Computed values

rutile SnO2 [P42/mnm], Se on O's site; r2SCAN meta-GGA (remark: this charge state isn't settled); local moment on the Se atom (charge +1, in its PAW sphere): 0.41 μB